MgMnC<sub>2</sub>O<sub>6</sub> in #148 by Boltzmann equation in r2SCAN+U -> κ<sub>C</sub>/(κ<sub>P</sub> + κ<sub>C</sub>) at T = 300 K (r2SCAN+U phonon BTE) 3.72 %, mean fractional phonon linewidth ⟨Γ/ω⟩ at T = 300 K from r²SCAN+U 1.4 %
Fe<sub>2</sub>P<sub>2</sub>O<sub>7</sub> in #14 by Boltzmann equation in r2SCAN+U -> κ<sub>C</sub>/(κ<sub>P</sub> + κ<sub>C</sub>) at T = 300 K (r2SCAN+U phonon BTE) 32.49 %, mean fractional phonon linewidth ⟨Γ/ω⟩ at T = 300 K from r²SCAN+U 7.2 %
VMg<sub>4</sub>O<sub>5</sub> in #87 by Boltzmann equation in r2SCAN+U -> κ<sub>C</sub>/(κ<sub>P</sub> + κ<sub>C</sub>) at T = 300 K (r2SCAN+U phonon BTE) 1.61 %, average phonon linewidth-to-frequency ratio at 300 K from the Boltzmann transport equation with r2SCAN+U 0.67 %
MoYO<sub>3</sub> in #62 by Boltzmann equation in r2SCAN+U -> κ<sub>C</sub>/(κ<sub>P</sub> + κ<sub>C</sub>) at T = 300 K (r2SCAN+U phonon BTE) 29.00 %, average phonon linewidth-to-frequency ratio at 300 K from the Boltzmann transport equation with r2SCAN+U 6.50 %
FeMnYO<sub>5</sub> in #55 by Boltzmann equation in r2SCAN+U -> κ<sub>C</sub>/(κ<sub>P</sub> + κ<sub>C</sub>) at T = 300 K (r2SCAN+U phonon BTE) 5.43 %, average phonon linewidth-to-frequency ratio at 300 K from the Boltzmann transport equation with r2SCAN+U 1.41 %
Rb3CuO2 in P21/c by Boltzmann equation in r2SCAN+U -> κ<sub>C</sub>/(κ<sub>P</sub> + κ<sub>C</sub>) at T = 300 K (r2SCAN+U phonon BTE) 37.63 %, lattice thermal conductivity anisotropy κ<sub>max</sub>/κ<sub>min</sub> at 300 K (r2SCAN+U, BTE) 1.24, lattice thermal conductivity along the least conductive direction at 300 K (BTE, r2SCAN+U) 0.70 W m⁻¹ K⁻¹, average phonon linewidth-to-frequency ratio at 300 K from the Boltzmann transport equation with r2SCAN+U 7.68 %, r2SCAN+U direction-averaged lattice thermal conductivity κ<sub>L</sub> at 300 K 0.769 W m⁻¹ K⁻¹
Mo<sub>2</sub>La<sub>3</sub>O<sub>10</sub> in #1 by Boltzmann equation in r2SCAN+U -> κ<sub>C</sub>/(κ<sub>P</sub> + κ<sub>C</sub>) at T = 300 K (r2SCAN+U phonon BTE) 16.85 %, average phonon linewidth-to-frequency ratio at 300 K from the Boltzmann transport equation with r2SCAN+U 2.96 %
Ni<sub>2</sub>LiO<sub>4</sub> in #74 by Boltzmann equation in r2SCAN+U -> κ<sub>C</sub>/(κ<sub>P</sub> + κ<sub>C</sub>) at T = 300 K (r2SCAN+U phonon BTE) 1.41 %, average phonon linewidth-to-frequency ratio at 300 K from the Boltzmann transport equation with r2SCAN+U 0.70 %
Cu<sub>5</sub>O<sub>10</sub>As<sub>2</sub> in #2 by Boltzmann equation in r2SCAN+U -> κ<sub>C</sub>/(κ<sub>P</sub> + κ<sub>C</sub>) at T = 300 K (r2SCAN+U phonon BTE) 25.00 %, average phonon linewidth-to-frequency ratio at 300 K from the Boltzmann transport equation with r2SCAN+U 5.80 %
Cu<sub>3</sub>CaO<sub>4</sub> in #223 by Boltzmann equation in r2SCAN+U -> κ<sub>C</sub>/(κ<sub>P</sub> + κ<sub>C</sub>) at T = 300 K (r2SCAN+U phonon BTE) 4.13 %, mean fractional phonon linewidth ⟨Γ/ω⟩ at T = 300 K from r²SCAN+U 1.1 %
Cr<sub>4</sub>O<sub>9</sub>P<sub>2</sub> in #14 by Boltzmann equation in r2SCAN+U -> κ<sub>C</sub>/(κ<sub>P</sub> + κ<sub>C</sub>) at T = 300 K (r2SCAN+U phonon BTE) 16.77 %, average phonon linewidth-to-frequency ratio at 300 K from the Boltzmann transport equation with r2SCAN+U 2.23 %
CuGa<sub>2</sub>Se<sub>4</sub>O<sub>12</sub> in #14 by Boltzmann equation in r2SCAN+U+rVV10 -> κ<sub>C</sub>/(κ<sub>P</sub> + κ<sub>C</sub>) at T = 300 K (r2SCAN+U phonon BTE) 15.00 %, average phonon linewidth-to-frequency ratio at 300 K from r2SCAN+U+vdW 2.3 %
GeVO<sub>5</sub>P in #2 by Boltzmann equation in r2SCAN+U -> κ<sub>C</sub>/(κ<sub>P</sub> + κ<sub>C</sub>) at T = 300 K (r2SCAN+U phonon BTE) 8.61 %, mean fractional phonon linewidth ⟨Γ/ω⟩ at T = 300 K from r²SCAN+U 2.3 %
UNiO<sub>4</sub> in #74 by Boltzmann equation in r2SCAN+U -> κ<sub>C</sub>/(κ<sub>P</sub> + κ<sub>C</sub>) at T = 300 K (r2SCAN+U phonon BTE) 6.62 %, average phonon linewidth-to-frequency ratio at 300 K from the Boltzmann transport equation with r2SCAN+U 3.17 %
MnZnAg<sub>2</sub>O<sub>4</sub> in #10 by Boltzmann equation in r2SCAN+U -> κ<sub>C</sub>/(κ<sub>P</sub> + κ<sub>C</sub>) at T = 300 K (r2SCAN+U phonon BTE) 2.00 %, mean fractional phonon linewidth ⟨Γ/ω⟩ at T = 300 K from r²SCAN+U 1.5 %
Ni<sub>3</sub>Ca<sub>2</sub>O<sub>8</sub> in #12 by Boltzmann equation in r2SCAN+U -> κ<sub>C</sub>/(κ<sub>P</sub> + κ<sub>C</sub>) at T = 300 K (r2SCAN+U phonon BTE) 1.22 %, lattice thermal conductivity anisotropy κ<sub>max</sub>/κ<sub>min</sub> at 300 K (r2SCAN+U, BTE) 1.59, lattice thermal conductivity along the least conductive direction at 300 K (BTE, r2SCAN+U) 14.81 W m⁻¹ K⁻¹, average phonon linewidth-to-frequency ratio at 300 K from the Boltzmann transport equation with r2SCAN+U 0.64 %, κ<sub>l</sub>,avg (300 K, phonon BTE, r2SCAN+U) 19.84 W m⁻¹ K⁻¹
CoZn<sub>2</sub>TeO<sub>6</sub> in #15 by Boltzmann equation in r2SCAN+U -> κ<sub>C</sub>/(κ<sub>P</sub> + κ<sub>C</sub>) at T = 300 K (r2SCAN+U phonon BTE) 3.03 %, mean fractional phonon linewidth ⟨Γ/ω⟩ at T = 300 K from r²SCAN+U 1.7 %
pseudobrookite-type Ti<sub>2</sub>CoO<sub>5</sub> by Boltzmann equation in r2SCAN+U -> κ<sub>C</sub>/(κ<sub>P</sub> + κ<sub>C</sub>) at T = 300 K (r2SCAN+U phonon BTE) 8.00 %, average phonon linewidth-to-frequency ratio at 300 K from the Boltzmann transport equation with r2SCAN+U 3.00 %
VTaO<sub>4</sub> in #109 by Boltzmann equation in r2SCAN+U -> κ<sub>C</sub>/(κ<sub>P</sub> + κ<sub>C</sub>) at T = 300 K (r2SCAN+U phonon BTE) 4.52 %, average phonon linewidth-to-frequency ratio at 300 K from the Boltzmann transport equation with r2SCAN+U 1.73 %
TiFe<sub>2</sub>Ba<sub>3</sub>O<sub>8</sub> in #40 by Boltzmann equation in r2SCAN+U -> κ<sub>C</sub>/(κ<sub>P</sub> + κ<sub>C</sub>) at T = 300 K (r2SCAN+U phonon BTE) 25.20 %, mean fractional phonon linewidth ⟨Γ/ω⟩ at T = 300 K from r²SCAN+U 3.5 %
InCrB<sub>2</sub>O<sub>6</sub> in #148 by Boltzmann equation in r2SCAN+U -> κ<sub>C</sub>/(κ<sub>P</sub> + κ<sub>C</sub>) at T = 300 K (r2SCAN+U phonon BTE) 1.15 %, average phonon linewidth-to-frequency ratio at 300 K from the Boltzmann transport equation with r2SCAN+U 0.71 %
BiMnO3 in Pnma by Boltzmann equation in r2SCAN+U -> κ<sub>C</sub>/(κ<sub>P</sub> + κ<sub>C</sub>) at T = 300 K (r2SCAN+U phonon BTE) 35.75 %, mean fractional phonon linewidth ⟨Γ/ω⟩ at T = 300 K from r²SCAN+U 5.9 %
cubic perovskite MnSrO<sub>3</sub> by Boltzmann equation in r2SCAN+U -> κ<sub>C</sub>/(κ<sub>P</sub> + κ<sub>C</sub>) at T = 300 K (r2SCAN+U phonon BTE) 7.20 %, mean fractional phonon linewidth ⟨Γ/ω⟩ at T = 300 K from r²SCAN+U 3.6 %
CaV4O9 in P4/n by Boltzmann equation in r2SCAN+U -> κ<sub>C</sub>/(κ<sub>P</sub> + κ<sub>C</sub>) at T = 300 K (r2SCAN+U phonon BTE) 5.54 %, average phonon linewidth-to-frequency ratio at 300 K from the Boltzmann transport equation with r2SCAN+U 1.12 %